Task: estimate the HISS result for non-defect Si–Si bond near the interface of Si(001) covered by SiO₂ (0.2 Å into the amorphous SiO2 from interface 2, total charge 0, reaction: Si-Si + HCl → Si-Cl + H-Si) (remark: one path at one site in one model; an end point may not be fully relaxed; more than one step, with one saddle converged; not checked against measurements).
Answer: apparent activation energy relative to the separated neutral site and gas-phase HCl 3.24 eV

Task: estimate the DFT-r2SCAN result for an O vacancy near the interface of HfO₂/SiO₂ on the Si(001) substrate (0.3 Å into the Si from interface 1, the upper (001) face of Si against SiO2, total charge 0, reaction: among the atoms of Si-Si + HCl, a step that breaks Si-Si, Hf-Cl and O-H and forms Si-H, Si-Cl and Si-H) (remark: one path at one site in one model; a more direct path may be much lower; an end point may not be fully relaxed; more than one step, with one saddle converged; not checked against measurements).
Answer: apparent activation energy relative to the separated neutral site and gas-phase HCl 0.79 eV